Calculated properties

Q: What does r²SCAN give for a Ga-for-Al substitution in AuAlAsBr [Cc, no. 9] (substitution level 1/8) (remark: doubtful: it includes the strain energy of another functional's geometry)?
A: The substitution energy is 0.56 eV.

Task: estimate the GGA-PBEsol result for a CoAgAl2(110) slab [P4/mmm, no. 123] (thickness t = 8.0 Å).
Answer: mean distance to the nearest neighbour 2.488 Å, distance between the film's outermost nuclei 6.207 Å and shortest distance between two atoms 2.328 Å

Task: estimate the PBE+D3(BJ) result for SnPtS4 [P2/m].
Answer: hole mass (harmonic mean over directions) 0.497 m_e, shear modulus (Hill average) 30.32 GPa, Young's modulus (Hill average) 74.39 GPa and Poisson's ratio (Hill average) 0.227

Task: estimate the PBEsol+D3(BJ) result for a neutral Se-site vacancy in Zn3SeTe2 [I-4m2, no. 119] (30-atom supercell, elemental reference states) (remark: doubtful: it includes the strain energy of another functional's geometry).
Answer: defect formation energy 3.75 eV

Q: What does PET-OMat-S (machine-learned potential) give for a theta-Al2O3(100) slab (thickness t = 5.8 Å)?
A: The surface energy is 0.57 J/m².
In experiments on Al2O3 (phase not stated), the mean surface energy is 0.905 J/m² (face).

Q: What does SevenNet-0 (machine-learned potential) give for a neutral Zr-site vacancy in a sheet of Zr2TiSe6 (36-atom supercell, elemental reference states)?
A: The defect formation energy is 5.02 eV.

Q: What does GGA-PBEsol give for an anatase HfO2(001) slab (thickness t = 13.1 Å)?
A: The mean distance to the nearest neighbour is 2.049 Å, the distance between the film's outermost nuclei is 11.45 Å and the shortest distance between two atoms is 2.042 Å.

Task: estimate the LDA result for an atomically thin sheet of Al2GeI2.
Answer: work function 4.77 eV

Q: What does GGA-PBEsol give for ordered Sn0.5Ge0.5 [P-3m1, no. 164]?
A: The density of states within about 0.2 eV of the Fermi level is 0.239 states/eV per atom.

Q: What does RPBE give for a Na(0001) slab [P6_3/mmc, no. 194] (thickness t = 9.3 Å)?
A: The density of states within about 0.2 eV of the Fermi level is 0.495 states/eV per atom.

Task: estimate the GGA-PBEsol result for an InGaAlAs3(11-20) slab [P3m1, no. 156] (thickness t = 6.2 Å).
Answer: ionization potential 5.13 eV

Task: estimate the r2SCAN+D3(BJ) result for a neutral O interstitial in 2H-TaSe2 [P63/mmc] (24-atom cell).
Answer: density of states within about 0.4 eV of the Fermi level 0.405 states/eV per atom

Task: estimate the PBE+D3(BJ) result for a sheet of Hg2PI [R3m] (2 layers).
Answer: mean distance to the nearest neighbour 2.620 Å, height between the outermost atoms 11.93 Å and mean spacing of the layers 7.701 Å

Q: What does PET-OMAD-S+D3(BJ) (machine-learned potential) give for an atomically thin sheet of ordered In0.5Ga0.5S [R3m, no. 160] (1 monolayer)?
A: The cleavage energy is 0.45 J/m².

Q: What does HSE06@PBE give for an InGa2Al2As5(010) slab [Cm, no. 8] (thickness t = 6.2 Å)?
A: The electron affinity is 4.52 eV.

Q: What does GGA-PBEsol give for Al2ScGaN4 [Cm, no. 8]?
A: The static permittivity is 32.3.